According to r²SCAN+D3(BJ), SbBN2 (space group P21/m) has a ⟨d_NN⟩ (Sb site, 7-fold coordination) of 3.002 Å.